DFT results

cubic SrNbO3, +2% (001) biaxial strain; r²SCAN (remark: doubtful); strain-induced change in total energy: 11.21 meV atom⁻¹
Ca1 O8 Rb2 Se2 (R-3m), -1.5% (0001) biaxial strain; GGA-PBEsol; strain-induced change in total energy: 2.412 meV atom⁻¹; average of the two in-plane principal stresses (tension taken as positive): -1.450 GPa
O4 Sr2 W1 (I4/mmm), +2% (100) biaxial strain; MACE-MPA-0 (machine-learned potential); strain-induced change in total energy: 6.334 meV atom⁻¹; average of the two in-plane principal stresses (tension taken as positive): 3.255 GPa
CoPtNi3Al5 (I4mm), +1.5% biaxial strain in the (001) plane; CHGNet 0.3.0 (machine-learned potential); strain-induced change in total energy: 2.280 meV atom⁻¹; average of the two in-plane principal stresses (tension taken as positive): 2.039 GPa
ZrTiO4 (P-421m), +2% uniaxial strain along [001]; PET-OMat-S (machine-learned potential); strain-induced change in total energy: 4.920 meV atom⁻¹; applied uniaxial stress (σ > 0 for tension): 6.610 GPa
Pb3 Se5 Sn2 (I4/mmm), +1% (001) biaxial strain; GGA-PBEsol; strain-induced change in total energy: 2.388 meV atom⁻¹; average of the two in-plane principal stresses (tension taken as positive): 1.390 GPa
B4 Cr1 W3 (Imm2), uniaxial strain ∥ [100]: -0.75%; MACE-MPA-0 (machine-learned potential); strain-induced change in total energy: 0.769 meV atom⁻¹; applied uniaxial stress (σ > 0 for tension): -3.300 GPa
cubic barium disilicide, +1.5% (001) biaxial strain; r²SCAN; strain-induced change in total energy: 3.447 meV atom⁻¹; average of the two in-plane principal stresses (tension taken as positive): 1.477 GPa
PbMgSn3Se2Te3 (Amm2), +0.5% biaxial strain in the (001) plane; PET-OMat-S (machine-learned potential); strain-induced change in total energy: 0.481 meV atom⁻¹; average of the two in-plane principal stresses (tension taken as positive): 0.496 GPa
O7 Pb1 Ti3 (P2_1/m), uniaxial strain ∥ [010]: +1.5%; GFN1-xTB (tight binding); strain-induced change in total energy: 1.311 meV atom⁻¹; applied uniaxial stress (σ > 0 for tension): 2.595 GPa
Ba2 Br2 Mg1 S2 (I4/mmm), +1.2% (001) biaxial strain; GGA-PBEsol; strain-induced change in total energy: 2.194 meV atom⁻¹; average of the two in-plane principal stresses (tension taken as positive): 1.004 GPa
B1 Li1 Se2 (I-42d), uniaxial strain ∥ [001]: -0.5%; MACE-MPA-0 (machine-learned potential); strain-induced change in total energy: 0.057 meV atom⁻¹; applied uniaxial stress (σ > 0 for tension): -0.197 GPa
Nb2 S3 Te1, nanosheet, +0.8% uniaxial strain along the shortest lattice vector; PET-OMat-S (machine-learned potential); strain-induced change in total energy: 0.310 meV atom⁻¹; uniaxial membrane stress (negative in compression): 0.362 N/m
Br5 In2 K3 (I4/mmm), -3.6% (100) biaxial strain; PET-OMat-S (machine-learned potential); strain-induced change in total energy: 8.586 meV atom⁻¹; average of the two in-plane principal stresses (tension taken as positive): -1.067 GPa
Sr2SnO4 (P42/ncm), +3.6% biaxial strain in the (001) plane; rigid-ion Morse (force field) (remark: doubtful); strain-induced change in total energy: 21.28 meV atom⁻¹; average of the two in-plane principal stresses (tension taken as positive): 5.754 GPa
Hf2SnS5Se (P3m1), -3% biaxial strain in the (0001) plane; PET-OMat-S+D3(BJ) (machine-learned potential); strain-induced change in total energy: 20.97 meV atom⁻¹; average of the two in-plane principal stresses (tension taken as positive): -5.232 GPa
Ge4 Hf3 Pd4 Zr1 (Cm), uniaxial strain ∥ [100]: +0.5%; PET-OMat-S (machine-learned potential); strain-induced change in total energy: 0.175 meV atom⁻¹; applied uniaxial stress (σ > 0 for tension): 0.659 GPa
Al1 B5 N6 (P3m1), -2.4% (10-10) biaxial strain; GGA-PBEsol; strain-induced change in total energy: 23.20 meV atom⁻¹; average of the two in-plane principal stresses (tension taken as positive): -23.28 GPa
C7H11NO5 (P-1), +1% uniaxial strain along [010]; HSE06+D3(BJ) (remark: doubtful: the cell may not be fully relaxed); strain-induced change in total energy: -0.061 meV atom⁻¹
WCo2Zn (P4/mmm), -2.4% biaxial strain in the (001) plane; rMS-RPBEl (remark: doubtful); strain-induced change in total energy: 12.50 meV atom⁻¹
Ga1 Mg1 N3 Si1 (Cc), -1% (001) biaxial strain; GGA-PBEsol; strain-induced change in total energy: 2.806 meV atom⁻¹; average of the two in-plane principal stresses (tension taken as positive): -4.126 GPa
Cd4 S5 Zn1 (R3m), +0.8% (0001) biaxial strain; Stillinger-Weber (force field); strain-induced change in total energy: 1.370 meV atom⁻¹; average of the two in-plane principal stresses (tension taken as positive): 1.144 GPa
Co4 P4 S1 Se3 (R3), +2% (11-20) biaxial strain; r²SCAN; strain-induced change in total energy: 11.37 meV atom⁻¹; average of the two in-plane principal stresses (tension taken as positive): 6.309 GPa
NbW4Mo5 (P4/mmm), -2% uniaxial strain along [001]; PET-MAD-S 1.6 (machine-learned potential); strain-induced change in total energy: 5.497 meV atom⁻¹; applied uniaxial stress (σ > 0 for tension): -5.447 GPa
Al3 Ba2 In5 (P-4m2), -0.75% (001) biaxial strain; r²SCAN; strain-induced change in total energy: 0.918 meV atom⁻¹; average of the two in-plane principal stresses (tension taken as positive): -0.649 GPa
graphite (C) (P63/mmc), +4.5% shear strain between [11-20] and [0001]; GFN1-xTB (tight binding); strain-induced change in total energy: 0.059 meV atom⁻¹; shear stress: 0.056 GPa
La6UO12 (R-3), +1% biaxial strain in the (0001) plane; GGA-PBEsol; strain-induced change in total energy: 2.446 meV atom⁻¹; average of the two in-plane principal stresses (tension taken as positive): 2.367 GPa
TaWMo2Co12 (P-6m2), +2% biaxial strain in the (0001) plane; EAM (force field); strain-induced change in total energy: 9.870 meV atom⁻¹; average of the two in-plane principal stresses (tension taken as positive): 6.194 GPa
Be3 Hg3 Se1 Te5 (P3m1), uniaxial strain ∥ [0001]: +1%; r²SCAN; strain-induced change in total energy: 0.755 meV atom⁻¹; applied uniaxial stress (σ > 0 for tension): 0.886 GPa
MoAs2 (C2/m), +2.4% biaxial strain in the (001) plane; PET-OMAD-S (machine-learned potential); strain-induced change in total energy: 13.61 meV atom⁻¹; average of the two in-plane principal stresses (tension taken as positive): 5.291 GPa
Hf1 Pt2 Se4 Te2 (Cm), (001) plane strained biaxially by +2%, remaining dimensions unchanged; r2SCAN+D3(BJ); strain-induced change in total energy: 8.521 meV atom⁻¹; average of the two in-plane principal stresses (tension taken as positive): 2.772 GPa
Co1 Pt4 (I4/mmm), -1.6% (001) biaxial strain; EAM (force field); strain-induced change in total energy: 5.295 meV atom⁻¹; average of the two in-plane principal stresses (tension taken as positive): -3.745 GPa